Simulation summary

PbBa₂B₆O₁₂ (R-3, No. 148), neutral B vacancy defect (Vac_B), 42-atom cell, from the pure elements by HSE06 -> formation energy 9.52 eV
In₂Cu₂Sb (C2/m, No. 12), Ni at the Cu position (Ni_Cu), 1 in 12 by HSE06 -> substitution energy -0.33 eV
CdCsAs (P4/nmm, No. 129), (100) facet, 13.8 Å film by MS1 -> ionization energy 2.76 eV
Ir₃Y₅ (P6₃/mcm, No. 193), Ta at the Y position (Ta_Y) (14-fold site), 1 in 20 by BEEF-vdW (remark: doubtful: it includes the strain energy of another functional's geometry) -> substitution energy 1.02 eV
InRb₂Br₅ (P4/mmm, No. 123) by PET-MAD-S 1.6 (machine-learned potential) -> formation energy -1.64 eV per atom
cubic perovskite BaNbO3 (Pm-3m) by PBEsol+DMFT -> largest lasting moment of a d shell in the paramagnet 0.195 μB, largest instantaneous moment of a d shell 1.488 μB
Pd₃Co (R-3m, No. 166) by PBEsol+DMFT -> largest lasting moment of a d shell in the paramagnet 1.841 μB, largest instantaneous moment of a d shell 2.038 μB, mass enhancement of the quasiparticles 3.302
Ga₄Au₃PdBa₂ (P-4m2, No. 115), neutral Ba vacancy defect (Vac_Ba), 30-atom cell by r2SCAN -> density of states within about 0.4 eV of the Fermi level 0.485 states/eV per atom
Al₂Mo (Cmcm, No. 63), (001) facet, 11.0 Å film by r2SCAN+D3(BJ) -> surface energy 2.75 J/m²
CoTi₃S₆ (R-3, No. 148), (11-20) facet, 8.6 Å film by PBEsol -> work function 5.40 eV
FrNa2AsS4 (I-42m) by PBEsol -> elastic Debye temperature 175.3 K
Cu₆NiCo (R3m, No. 160) by PET-OMat-S (machine-learned potential) -> lowest optical phonon at the zone centre (negative if imaginary) 43.68 cm⁻¹